First-principles data

rVV10 predicts that monoclinic In<sub>2</sub>Ga<sub>2</sub>S<sub>3</sub>Se (Cm) (+3% biaxial strain in the (100) plane) has a strain energy per atom of 12.01 meV/atom and a ⟨σ<sub>∥</sub>⟩ (tension positive) of 2.360 GPa.
BEEF-vdW predicts that Sr3Al2As3P (C2) (+2.4% uniaxial strain along [100], other dimensions held) has a strain energy per atom of 3.692 meV/atom and a uniaxial tensile stress (negative in compression) of 1.793 GPa.
DFT (PBEsol) gives SrCa3O4 (Pm-3m) (+1% biaxial strain in the (001) plane) a strain energy per atom of 1.887 meV/atom and a ⟨σ<sub>∥</sub>⟩ (tension positive) of 2.261 GPa.
OFR2 gives cubic aluminum monophosphide (-1% biaxial strain in the (110) plane) a strain energy per atom of 2.464 meV/atom and a ⟨σ<sub>∥</sub>⟩ (tension positive) of -1.817 GPa.
MACE-MPA-0 (machine-learned potential) gives InGa3P2As2 (R3m) (+1.12% shear strain between [0001] and [1-100]) a strain energy per atom of 0.264 meV/atom and a shear stress of 0.317 GPa.
MS0 gives cubic Be<sub>5</sub>Pt (F-43m) (-2.4% biaxial strain in the (001) plane) a strain energy per atom of 15.62 meV/atom and a ⟨σ<sub>∥</sub>⟩ (tension positive) of -12.45 GPa.
HSE06 hybrid DFT predicts that Mg2LaZn2 (I4/mmm) (-3% biaxial strain in the (110) plane) (remark: doubtful) has a strain energy per atom of 14.81 meV/atom.
r2SCAN+D3(BJ)-ATM gives tetragonal CsK<sub>4</sub>CuO<sub>2</sub>Se (P4/mmm) (+1.5% uniaxial strain along [001], other dimensions held) a strain energy per atom of 1.237 meV/atom and a uniaxial tensile stress (negative in compression) of 0.897 GPa.
MS-B86bl predicts that rhombohedral ScAgSe<sub>2</sub> (R3m) (+3% uniaxial strain along [0001], other dimensions held) has a strain energy per atom of 7.134 meV/atom and a uniaxial tensile stress (negative in compression) of 3.223 GPa.
TM predicts that R-diniobium pentoxide (-1% uniaxial strain along [010]) has a strain energy per atom of 1.017 meV/atom and a uniaxial tensile stress (negative in compression) of -2.123 GPa.
r2SCAN+D3(BJ) predicts that orthorhombic Mg<sub>3</sub>CdO<sub>4</sub> (Pmmm) (+0.75% uniaxial strain along [100]) has a strain energy per atom of 0.480 meV/atom and a uniaxial tensile stress (negative in compression) of 1.984 GPa.
PET-OMat-S+D3(BJ) (machine-learned potential) predicts that beta-MoSi2 (P6222) (-2.4% biaxial strain in the (10-10) plane) has a strain energy per atom of 24.91 meV/atom and a ⟨σ<sub>∥</sub>⟩ (tension positive) of -13.31 GPa.
mBEEF predicts that tetragonal Al<sub>3</sub>NAs<sub>2</sub> (I-4m2) (-1.5% uniaxial strain along [110]) has a strain energy per atom of 1.647 meV/atom and a uniaxial tensile stress (negative in compression) of -1.927 GPa.
r2SCAN meta-GGA predicts that tetragonal LiHg<sub>2</sub>BSe<sub>4</sub> (I-4) (+3% biaxial strain in the (001) plane) has a strain energy per atom of 7.808 meV/atom and a ⟨σ<sub>∥</sub>⟩ (tension positive) of 1.731 GPa.
MACE-MPA-0 (machine-learned potential) gives Sc2HfCu (P4/mmm) (-0.5% uniaxial strain along [001]) a strain energy per atom of 0.108 meV/atom and a uniaxial tensile stress (negative in compression) of -0.377 GPa.
N12 predicts that Cd3Hg3Se5Te (P3m1) (-0.5% biaxial strain in the (10-10) plane) has a strain energy per atom of 0.363 meV/atom and a ⟨σ<sub>∥</sub>⟩ (tension positive) of -0.302 GPa.
DFT-LDA predicts that tetragonal K<sub>2</sub>CdSnS<sub>4</sub> (I-42m) (+1.5% biaxial strain in the (110) plane) has a strain energy per atom of 2.326 meV/atom and a ⟨σ<sub>∥</sub>⟩ (tension positive) of 1.030 GPa.
SevenNet-l3i5 (machine-learned potential) predicts that trigonal CsRbTeF<sub>6</sub> (P3) (+1% biaxial strain in the (0001) plane) has a strain energy per atom of 0.454 meV/atom and a ⟨σ<sub>∥</sub>⟩ (tension positive) of 0.362 GPa.
EAM (force field) predicts that WAl5 (R32) (+1.2% uniaxial strain along [1-100]) (remark: doubtful: it relaxed to a cell whose proportions differ from the given one's by over 8%) has a strain energy per atom of 0.556 meV/atom and a uniaxial tensile stress (negative in compression) of 0.843 GPa.
PET-OMat-S (machine-learned potential) predicts that Zn3S2Te (I-4m2) (+2.4% biaxial strain in the (001) plane) has a strain energy per atom of 6.008 meV/atom and a ⟨σ<sub>∥</sub>⟩ (tension positive) of 1.764 GPa.
r2SCAN+D3(BJ) gives monoclinic Hf<sub>2</sub>TiS<sub>5</sub>Se (Cm) (+4.5% uniaxial strain along [100], other dimensions held) a strain energy per atom of 4.368 meV/atom and a uniaxial tensile stress (negative in compression) of 1.275 GPa.
r2SCAN meta-GGA gives ZnHgSeTe (P3m1) (+3% biaxial strain in the (001) plane) a strain energy per atom of 13.24 meV/atom and a ⟨σ<sub>∥</sub>⟩ (tension positive) of 2.365 GPa.
HSE06+D3(BJ) predicts that monoclinic V<sub>2</sub>MoTe<sub>6</sub> (C2/m) (-0.75% uniaxial strain along [010]) has a strain energy per atom of 0.575 meV/atom and a uniaxial tensile stress (negative in compression) of -1.017 GPa.
r2SCAN meta-GGA predicts that monoclinic K<sub>2</sub>ScSbTe<sub>3</sub>S (Pm) (-1.2% uniaxial strain along [001]) has a strain energy per atom of 0.610 meV/atom and a uniaxial tensile stress (negative in compression) of -0.506 GPa.